We ran PBEsol (partly with r2SCAN force constants) + T-matrix and Boltzmann transport on K on Si's site in 4H-SiC [P63mc] (4H polytype, quasi-cubic (k) Si site, charge +1, 2 unpaired electrons, no free-carrier scattering, 1e20 defects/cm³) (remark: the same calculation in r2SCAN missed its lab check on dopants that give free carriers; the defect's scattering is probably a little low; leaves out scattering by the defect's spin or reorientation; from a small supercell, whose images affect the defect strongly) and found that its avg. phonon-defect relaxation rate 1/τ_def (f = 2 THz) is 4.0 ns⁻¹, its avg. phonon-defect relaxation rate 1/τ_def (f = 3 THz) is 200 ns⁻¹, its avg. phonon-defect relaxation rate 1/τ_def (f = 4 THz) is 200 ns⁻¹, its avg. phonon-defect relaxation rate 1/τ_def (f = 6 THz) is 96 ns⁻¹, its avg. phonon-defect relaxation rate 1/τ_def (f = 8 THz) is 150 ns⁻¹ and its avg. phonon-defect relaxation rate 1/τ_def (f = 12 THz) is 120 ns⁻¹.

When the point defect Zn(Ga) in corundum-type gallium sesquioxide (charge state +1, 2 unpaired electrons, free-carrier scattering neglected, defect concentration 1 × 10²⁰ cm⁻³) is calculated with HSE06 (partly with r2SCAN force constants) + T-matrix and Boltzmann transport (remark: the same calculation in r2SCAN missed its lab check on dopants that give free carriers; the defect's scattering is probably a little low; leaves out scattering by the defect's spin or reorientation; the change in the bonds probably reaches beyond the atoms calculated), the avg. phonon-defect relaxation rate 1/τ_def (f = 1.5 THz) is 3.1 ns⁻¹, the avg. phonon-defect relaxation rate 1/τ_def (f = 2 THz) is 11 ns⁻¹, the avg. phonon-defect relaxation rate 1/τ_def (f = 3 THz) is 94 ns⁻¹, the avg. phonon-defect relaxation rate 1/τ_def (f = 4 THz) is 82 ns⁻¹, the avg. phonon-defect relaxation rate 1/τ_def (f = 6 THz) is 84 ns⁻¹ and the avg. phonon-defect relaxation rate 1/τ_def (f = 8 THz) is 120 ns⁻¹.

When the point defect P(i) in gallium monoarsenide (q = -1, n_def = 1 × 10²⁰ cm⁻³, no scattering by free carriers) is calculated with PBEsol (partly with r2SCAN force constants) + T-matrix and Boltzmann transport (remark: the same calculation in r2SCAN missed its lab check on dopants that give free carriers; the defect's scattering is probably a little low; from a small supercell, whose images affect the defect strongly), the avg. phonon-defect relaxation rate 1/τ_def (f = 0.5 THz) is 0.24 ns⁻¹, the avg. phonon-defect relaxation rate 1/τ_def (f = 1 THz) is 8.4 ns⁻¹, the avg. phonon-defect relaxation rate 1/τ_def (f = 1.5 THz) is 97 ns⁻¹, the avg. phonon-defect relaxation rate 1/τ_def (f = 2 THz) is 86 ns⁻¹, the avg. phonon-defect relaxation rate 1/τ_def (f = 3 THz) is 66 ns⁻¹ and the avg. phonon-defect relaxation rate 1/τ_def (f = 4 THz) is 59 ns⁻¹.

When the point defect N(i) in α-aluminum(III) oxide (q = +3, n_def = 1 × 10²⁰ cm⁻³, no scattering by free carriers) is calculated with r2SCAN + T-matrix and Boltzmann transport (remark: this method missed its lab check on dopants that give free carriers; the defect's scattering is probably a little low), the avg. phonon-defect relaxation rate 1/τ_def (f = 2 THz) is 1.6 ns⁻¹, the avg. phonon-defect relaxation rate 1/τ_def (f = 3 THz) is 9.3 ns⁻¹, the avg. phonon-defect relaxation rate 1/τ_def (f = 4 THz) is 37 ns⁻¹, the avg. phonon-defect relaxation rate 1/τ_def (f = 6 THz) is 290 ns⁻¹, the avg. phonon-defect relaxation rate 1/τ_def (f = 8 THz) is 270 ns⁻¹ and the avg. phonon-defect relaxation rate 1/τ_def (f = 12 THz) is 250 ns⁻¹.

We ran PBEsol (partly with r2SCAN force constants) + T-matrix and Boltzmann transport on the point defect Ir(Ge) in zinc-blende Ge0.5Si0.5 (ordered approximant, 1×10²⁶ neutral defects/m³, unpaired electrons per defect: 1) (remark: the same calculation in r2SCAN missed its lab check; leaves out scattering by the defect's spin or reorientation; from a small supercell, whose images affect the defect strongly; the real, disordered material conducts heat much less well) and found that its avg. phonon-defect relaxation rate 1/τ_def (f = 0.5 THz) is 0.16 ns⁻¹, its avg. phonon-defect relaxation rate 1/τ_def (f = 1 THz) is 4.1 ns⁻¹, its avg. phonon-defect relaxation rate 1/τ_def (f = 1.5 THz) is 110 ns⁻¹, its avg. phonon-defect relaxation rate 1/τ_def (f = 2 THz) is 160 ns⁻¹, its avg. phonon-defect relaxation rate 1/τ_def (f = 3 THz) is 74 ns⁻¹ and its avg. phonon-defect relaxation rate 1/τ_def (f = 4 THz) is 67 ns⁻¹.

When the point defect N(i) in zinc monoxide (charge state +1, 2 unpaired electrons, free-carrier scattering neglected, defect concentration 1 × 10²⁰ cm⁻³) is calculated with r2SCAN + T-matrix and Boltzmann transport (remark: this method missed its lab check on dopants that give free carriers; the defect's scattering is probably a little low; leaves out scattering by the defect's spin or reorientation; rough, as an atom is too loosely held to be harmonic), the avg. phonon-defect relaxation rate 1/τ_def (f = 1.5 THz) is 1.8 ns⁻¹, the avg. phonon-defect relaxation rate 1/τ_def (f = 2 THz) is 10 ns⁻¹, the avg. phonon-defect relaxation rate 1/τ_def (f = 3 THz) is 56 ns⁻¹ and the avg. phonon-defect relaxation rate 1/τ_def (f = 4 THz) is 52 ns⁻¹.

When Sr on Ga's site in ZnInGaO4 [R3m] (ordered model, charge -1, no free-carrier scattering, 1e20 defects/cm³) is calculated with r2SCAN + T-matrix and Boltzmann transport (remark: this method missed its lab check on dopants that give free carriers; the defect's scattering is probably a little low; the real, disordered material conducts heat much less well), the avg. phonon-defect relaxation rate 1/τ_def (f = 0.5 THz) is 0.028 ns⁻¹, the avg. phonon-defect relaxation rate 1/τ_def (f = 1 THz) is 0.58 ns⁻¹, the avg. phonon-defect relaxation rate 1/τ_def (f = 1.5 THz) is 5.5 ns⁻¹, the avg. phonon-defect relaxation rate 1/τ_def (f = 2 THz) is 140 ns⁻¹, the avg. phonon-defect relaxation rate 1/τ_def (f = 3 THz) is 71 ns⁻¹ and the avg. phonon-defect relaxation rate 1/τ_def (f = 4 THz) is 73 ns⁻¹.